{"formula": "orthorhombic MoN3W2", "sg": "Amm2, orthorhombic", "xc": "BLYP", "formation energy [eV per atom]": -0.33}
{"formula": "Rb5CuSe3", "sg": "P-62m", "case": "+3% biaxial strain in the (11-20) plane, other dimensions held", "xc": "PBE", "remark": "without LO-TO splitting", "highest zone-center phonon [cm⁻¹]": 163}
{"formula": "MnVP2", "sg": "P-3m1", "xc": "PBE", "density [g/cm³]": 5.299, "mean distance to the nearest neighbour [Å]": 2.349, "lattice constant a [Å]": 3.205, "lattice constant c [Å]": 5.911, "mean distance from the P site to its 6 nearest neighbours [Å]": 2.369}
{"formula": "tetragonal ISe8Ta2", "sg": "I422, tetragonal", "case": "-1.6% biaxial strain in the (001) plane", "xc": "PBE", "energy relative to the unstrained cell [meV/atom]": 2.506, "mean in-plane stress, positive in tension [GPa]": -0.701}
{"formula": "orthorhombic AsO4P", "sg": "Pnma, orthorhombic", "case": "-3% biaxial strain in the (100) plane, other dimensions held", "xc": "HSE06@PBE", "calculated band gap [eV]": 6.44}
{"formula": "ScNbO4", "sg": "P21", "xc": "MACE-MPA-0 (machine-learned potential)", "volume [Å³ per atom]": 11.3}
{"formula": "YFe2NiGa6", "sg": "Pmmn", "xc": "PBE", "lattice constant a [Å]": 4.059, "lattice constant b [Å]": 7.047, "lattice constant c [Å]": 11.20}
{"formula": "Cr3PtN", "sg": "Pm-3m", "case": "+2.4% biaxial strain in the (111) plane", "xc": "PBEsol", "calculated band gap [eV]": 0.00}
{"formula": "rhombohedral AsFe2IZr2", "sg": "R3m, rhombohedral", "case": "+2.4% shear strain between [1-100] and [0001]", "xc": "PBE", "mean distance to the nearest neighbour [Å]": 2.526, "shortest distance from As to its first shell of neighbours [Å]": 2.565, "longest distance from As to its first shell of neighbours [Å]": 2.932}
{"formula": "trigonal Cu2Pt", "sg": "P-3m1, trigonal", "case": "on the lattice of AuCu2", "xc": "PBE", "mean distance to the nearest neighbour [Å]": 2.631, "mean distance from the Pt site to its 12 nearest neighbours [Å]": 2.754}
{"formula": "rhombohedral CRuW", "sg": "R3m, rhombohedral", "xc": "PBEsol", "density [g/cm³]": 14.28, "mean distance to the nearest neighbour [Å]": 2.105, "lattice constant a [Å]": 2.894, "lattice constant c [Å]": 14.28, "mean distance from the Ru site to its 3 nearest neighbours [Å]": 2.083}
{"formula": "LaCeCu2Sn2", "sg": "P-3m1", "case": "-1.5% biaxial strain in the (11-20) plane", "xc": "PBE", "strain normal to the (11-20) plane [%]": 0.979}
{"formula": "tetragonal LaNbO6Sr2", "sg": "P4/mmm, tetragonal", "xc": "PBE", "formation energy [eV per atom]": -2.72}
{"formula": "trigonal B5InN5P", "sg": "P3m1, trigonal", "xc": "PET-MAD-S 1.6 (machine-learned potential)", "remark": "doubtful: it includes the strain energy of another functional's geometry", "formation energy [eV per atom]": -0.20}
{"formula": "monoclinic BrCuI3Sc", "sg": "Cm, monoclinic", "xc": "PBE+D3(BJ)", "volume [Å³ per atom]": 30.8}
{"formula": "FIPb", "case": "free-standing 2D crystal, -0.75% biaxial strain in its plane", "xc": "PBEsol", "calculated smallest direct gap [eV]": 2.782}